Formula  Space group  Case  Theory  Result
monoclinic CuBiGe2O6  C2/c  -  r²SCAN  Cu quadrupolar coupling constant C_Q (absolute value) 49.3 MHz; maximum copper nuclear quadrupole resonance (NQR) frequency 24.8 MHz; EFG V_zz (Ge) -6.39 ×10²¹ V/m²; EFG asymmetry (Ge) 0.76; Ge quadrupolar coupling constant C_Q (absolute value) 30.3 MHz; maximum germanium nuclear quadrupole resonance (NQR) frequency 4.80 MHz
tetragonal Rh2CoScC  P4/mmm  -  r²SCAN  maximum local spin magnetic moment μ_spin within a sphere 0.88 Bohr magnetons
monoclinic Au2PdF8  C2/m  -  r2SCAN+rVV10  CBM effective mass 0.76 m₀
triclinic C34H32N4O8Zn2  P-1  -  r2SCAN+rVV10 shifted to the HSE06 gap  long-wavelength index of refraction 1.73; high-frequency dielectric constant ε_∞ 3.01; index of refraction at 589 nm 1.77; long-wavelength Δn 0.201; optical anisotropy Δn (589 nm) 0.223; Abbe's number 30
tetragonal MoNpScO6  P42nm  -  r²SCAN  magnetization 0.40 T
tetragonal Zn3AuSr  I4mm  -  r²SCAN  gold 5d occupation number per atom 9.8; Au 5d-band center vs. E_F (occupied states) -4.89 eV; zinc 3d occupation number per atom 10; Zn 3d-band center vs. E_F (occupied states) -7.48 eV
tetragonal Al14Ru  P42/mnm  -  r²SCAN  atomic volume 15.7 Å^3/atom
orthorhombic LaSiBi  Cmcm  -  r2SCAN+rVV10  absorption cross section per unit volume of a small sphere in water from 400 to 700 nm 15 μm²/μm³; absorption cross section per unit volume of a small sphere in water from 700 to 1350 nm 7.2 μm²/μm³
LaRhPdGa2  I-4m2  -  r²SCAN  unscreened free-carrier plasma energy ħω_p 4.54 eV; smallest eigenvalue of the unscreened plasma frequency tensor 3.66 eV; lowest plasmon energy 12.65 eV; plasmonic FOM (−Re ε/Im ε) at 633 nm 0.32; solar absorptivity of the opaque material 39 %; T_vis of a 10 nm film 31 %
AuBiSb2  C2/m  -  r2SCAN+rVV10  gold 5d occupation number per atom 9.6; Au 5d-band center vs. E_F (occupied states) -4.82 eV; bismuth 6s occupation number per atom 1.9; Bi 6s-band center vs. E_F (occupied states) -10.94 eV; bismuth 6p occupation number per atom 3.2; Bi 6p-band center vs. E_F (occupied states) -2.91 eV
monoclinic PtCoS4  P2/m  -  r2SCAN+rVV10  colour parameter L* 73; CIELAB a* -1; CIE b* -6; C* (CIELAB color) 6
InSb3S6  P21/m  121Sb Mössbauer spectrum  r2SCAN+rVV10  mean IS (vs. InSb) -6.21 mm/s